HSEsol predicts that a neutral missing titanium atom (VTi) (6-fold site) in tetragonal Ti10PtSb5 (space group I422, No. 97) (32-atom host supercell) has a near-Fermi-level density of states (DOS, window half-width ≈ 0.4 eV) of 0.588 states/eV per atom.
vdW-DF2 gives lithium on the gallium site (LiGa) in rhombohedral Zr2GaC (space group R3m, No. 160) (1-in-7 replacement) a near-Fermi-level density of states (DOS, window half-width ≈ 0.4 eV) of 0.521 states/eV per atom.
DFT-PBEsol predicts that a neutral missing indium atom (VIn) in cubic Zr6AgIn (space group Pm-3, No. 200) (32-atom host supercell) has a near-Fermi-level density of states (DOS, window half-width ≈ 0.4 eV) of 1.076 states/eV per atom.
DFT-PBEsol predicts that γ-titanium aluminide has a near-Fermi-level density of states (DOS, window half-width ≈ 0.4 eV) of 0.894 states/eV per atom.
DFT-PBEsol predicts that Sb substituting for Pt in L12 MnPt3 (space group Pm-3m) (1 in 24) has a near-Fermi-level density of states (DOS, window half-width ≈ 0.4 eV) of 0.652 states/eV per atom, a spin polarization ratio near the Fermi energy of 38.04 % and a maximum local spin moment of 3.826 μB.
AM05 gives As substituting for In in Pd3In (space group Pm-3m) (1 in 8) a near-Fermi-level density of states (DOS, window half-width ≈ 0.4 eV) of 0.747 states/eV per atom.
WC predicts that D019 Ni3In has a near-Fermi-level density of states (DOS, window half-width ≈ 0.4 eV) of 1.169 states/eV per atom, a spin polarization ratio near the Fermi energy of -19.40 % and a maximum local spin moment of 0.165 μB.
DFT-PBEsol predicts that tantalum on the yttrium site (TaY) (next to 12 Cu, 1 Ga and 3 Y) in monoclinic Y3Cu8Ga (space group Cm, No. 8) (1-in-9 replacement) has a near-Fermi-level density of states (DOS, window half-width ≈ 0.4 eV) of 0.578 states/eV per atom.
HSE12s predicts that a neutral palladium antisite on the nickel site (PdNi) (site 3 of 3) in rhombohedral PdNi3Se6 (space group R3, No. 146) (30-atom host supercell) has a near-Fermi-level density of states (DOS, window half-width ≈ 0.4 eV) of 0.427 states/eV per atom.
DFT (r2SCAN) gives monoclinic GeSbTe3 (space group C2/m, No. 12) a near-Fermi-level density of states (DOS, window half-width ≈ 0.4 eV) of 0.355 states/eV per atom.
MS0 predicts that tantalum on the niobium site (TaNb) (site 2 of 6) in trigonal Nb6WCN6 (space group P3m1, No. 156) (dopant: Ta, 5.56%) has a near-Fermi-level density of states (DOS, window half-width ≈ 0.4 eV) of 0.138 states/eV per atom.
DFT (r2SCAN) predicts that a neutral missing aluminum atom (VAl) (14-fold site) in tetragonal NdFe4Al8 (space group I4/mmm, No. 139) (26-atom host supercell) has a near-Fermi-level density of states (DOS, window half-width ≈ 0.4 eV) of 0.574 states/eV per atom, a spin polarization ratio near the Fermi energy of -28.25 %, a total spin moment per cell of 20.91 μB and a maximum local spin moment of 2.691 μB.
N12 predicts that Mo6GaSi (space group Pm-3) has a near-Fermi-level density of states (DOS, window half-width ≈ 0.4 eV) of 0.486 states/eV per atom.
r²SCAN+SOC gives a neutral missing rhodium atom (VRh) (5-fold site) in tetragonal LaRh2P2 (space group I4/mmm, No. 139) (30-atom host supercell) a near-Fermi-level density of states (DOS, window half-width ≈ 0.4 eV) of 0.408 states/eV per atom.
r²SCAN+D3(BJ) gives tetragonal MoIr6Ga (space group P4/mmm, No. 123) a near-Fermi-level density of states (DOS, window half-width ≈ 0.4 eV) of 0.577 states/eV per atom.
DFT (LDA) gives orthorhombic Si3CGe2 (space group Imm2, No. 44) a near-Fermi-level density of states (DOS, window half-width ≈ 0.4 eV) of 0.086 states/eV per atom.